r2SCAN run on SrCu₄Sn₂ intermetallic [I4/mcm, no. 140] finished: net magnetization = 0.00 μB/atom
r²SCAN+rVV10 run on bismuth tin telluride BiSnTe₃ [R3m, no. 160] finished: net magnetization = 0.00 μB/atom
r2SCAN run on YPdGe2 [Immm] finished: net magnetization = 0.00 μB/atom
r²SCAN+D4 run on Sb₄O₅I₂ [P2₁/c, no. 14] finished: net magnetization = 0.00 μB/atom
r²SCAN+D4 run on Sb4TeSe2 [R-3m] finished: net magnetization = 0.00 μB/atom
HSE06 run on Cu₂ZnSiSeS₃ [Cm, no. 8] finished: net magnetization = 0.00 μB/atom
r2SCAN run on niobium oxide Nb₃O [R3̄c, no. 167] finished: net magnetization = 0.00 μB/atom
r²SCAN+rVV10 run on strontium niobium oxide Sr₂Nb₅O₉ [P4/mmm, no. 123] finished: net magnetization = 0.00 μB/atom
r²SCAN+rVV10 run on terbium rhodium oxide TbRhO₃ [Pnma, no. 62] (remark: 4f moments left out) finished: net magnetization = 0.00 μB/atom
r2SCAN run on strontium tungsten nitride SrWN₃ [P1, no. 1] finished: net magnetization = 0.00 μB/atom
r2SCAN run on mercury nickel oxide HgNiO₂ [R3̄m, no. 166] finished: net magnetization = 0.00 μB/atom
rev-vdW-DF2 run on Ba2RhPd [P63/mmc] (remark: the magnetic order is undecided) finished: net magnetization = 0.11 μB/atom
r²SCAN+rVV10 run on Cu2MgSiSe2S2 [Pmn21] finished: net magnetization = 0.00 μB/atom
r²SCAN+U run on ZnFe(CO₃)₂ [R3̄, no. 148] finished: net magnetization = 0.00 μB/atom
r2SCAN run on Hf₄CN [Imma, no. 74] finished: net magnetization = 0.00 μB/atom
r2SCAN run on ScMg2Ge2 [P-3m1] finished: net magnetization = 0.00 μB/atom
r2SCAN run on calcium zinc nitride Ca₂ZnN₂ [I4/mmm, no. 139] finished: net magnetization = 0.00 μB/atom
r2SCAN run on Zr2Ni3 [Cmcm] finished: net magnetization = 0.00 μB/atom
r2SCAN run on Ce4N3F [Cmmm] (remark: the magnetic order is undecided) finished: net magnetization = 0.05 μB/atom
PBEsol run on scandium titanium nitride ScTi₃N₄ [R3̄m, no. 166] finished: net magnetization = 0.00 μB/atom
r²SCAN+rVV10 run on CaAl2S4 [R-3m] finished: net magnetization = 0.00 μB/atom
r2SCAN run on BaAl12O19 [P63mc] finished: net magnetization = 0.00 μB/atom
HSE06 run on Nd₃NTe₃ [Pnma, no. 62] (remark: 4f moments left out) finished: net magnetization = 0.00 μB/atom
HSE06+D3 run on Ho₂CF₂ [P3̄m1, no. 164] (remark: 4f moments left out) finished: net magnetization = 0.00 μB/atom
r2SCAN run on ScAg₂ intermetallic [I4/mmm, no. 139] finished: net magnetization = 0.00 μB/atom
r2SCAN run on Mg2ZnO3 [Immm] finished: net magnetization = 0.00 μB/atom
HSE06 run on Rb3TaO4 [Pnma] finished: net magnetization = 0.00 μB/atom
r2SCAN run on pyrochlore La₂Zr₂O₇ finished: net magnetization = 0.00 μB/atom
r2SCAN run on AuIn2 [Fm-3m] finished: net magnetization = 0.00 μB/atom
r2SCAN run on Sc₄SeS₂ [R3̄m, no. 166] finished: net magnetization = 0.00 μB/atom
r2SCAN run on Mg2InTaO6 [R3] finished: net magnetization = 0.00 μB/atom
r2SCAN run on Zr2GeAs3 [P-4m2] finished: net magnetization = 0.00 μB/atom